Calculations on an O atom (neighbours Ga at 1.85 Å (which has 4 O), In at 2.11 Å (5 O), In at 2.21 Å (6 O); 2.43 Å from the defect) at interstitial H (charge 0; as H on metal; nearest metals Zn at 1.7 Å, In at 2.1 Å, Ga at 2.7 Å, Zn at 2.8 Å and Ga at 3.0 Å) in a-InGaZnO₄ obtained at a quenching rate of 270 K ps⁻¹ with HSE06 on r²SCAN geometries (remark: a learned potential made the glass; the structure isn't a minimum in HSE06; this form is never the stable one in HSE06) yield a s-projected atomic spin population (PAW sphere) of 0.004 electrons and a np↑ − np↓ within the atomic PAW sphere of 0.159 electrons.